DFT results

Calculations on an In atom (neighbours O at 2.12, 2.14, 2.16, 2.17 and 2.32 Å; nearest metal Zn at 3.07 Å; 5.14 Å from the defect) at an O vacancy with one H 2.6 Å away (charge 0; as H on metal; the missing O was bonded to 4 In; the metals nearest to the vacant site are In at 2.1 Å, In at 2.2 Å, In at 2.6 Å, In at 2.7 Å and Ga at 3.6 Å) in amorphous InGaZnO4 of low density (5.53 g/cm³) with HSE06 on r2SCAN geometries (remark: a learned potential made the glass; this form is never the stable one in HSE06) yield a net s spin on the atom (in its PAW sphere) of 0.001 electrons, a net p spin on the atom (in its PAW sphere) of 0.000 electrons and a net d spin on the atom (in its PAW sphere) of 0.000 electrons.